baddeleyite (zirconium oxide), complex of a fluorine-for-oxygen substitution and a fluorine-for-oxygen substitution, charge +1, spin 1/2, on the O site with 3 Zr at a mean 2.09 Å and the O site with 3 Zr at a mean 2.09 Å, about C1 symmetry, nucleus: Zr with 7 O at 2.07 to 2.27 Å, 3.28 Å from the atom with the most spin by r2SCAN on HSE06 geometries (remark: hardly checked against measurements for such a metal; the orbital term is left out, and may be large; the isotropic part lacks core polarization; in a test radical the isotropic part was over 25% off the all-electron value) => axial ⁹¹Zr hyperfine coupling b (A∥ = a + 2b) -4.35 MHz